{"compound": "FeMoO4", "space_group": "F-43m, no. 216", "system": "point defect Ta_Mo, on 1 of 4 sublattice sites", "method": "DFT (PBEsol)", "mean density of states in a window of roughly ±0.4 eV centred on EF [states/eV per atom]": 0.356, "DOS spin polarization near EF [%]": -100, "net spin magnetisation per cell [Bohr magnetons]": 17, "largest on-site spin moment [Bohr magnetons]": 3.361}
{"compound": "MgSc2In", "space_group": "Pmmm, no. 47", "system": "neutral point defect Mg_i, calculated in a cell of 32 atoms", "method": "AM05", "mean density of states in a window of roughly ±0.4 eV centred on EF [states/eV per atom]": 0.914}
{"compound": "TaFe2Pt", "space_group": "I-4m2, no. 119", "system": "point defect Au_Fe (site 1 of 2), on 1 of 18 sublattice sites", "method": "DFT (PBEsol)", "mean density of states in a window of roughly ±0.4 eV centred on EF [states/eV per atom]": 0.845, "DOS spin polarization near EF [%]": -48.55, "net spin magnetisation per cell [Bohr magnetons]": 30.42, "largest on-site spin moment [Bohr magnetons]": 2.124}
{"compound": "Y5Ge3", "space_group": "P63/mcm", "system": "Sn substituting for Ge, 1 in 12", "method": "MS-B86bl", "mean density of states in a window of roughly ±0.4 eV centred on EF [states/eV per atom]": 0.570}